PBEsol predicts that the (0001) surface of rhombohedral InGaO$_3$ (space group R-3, rhombohedral) (9.5 Å film) has an ionisation energy of 6.30 eV.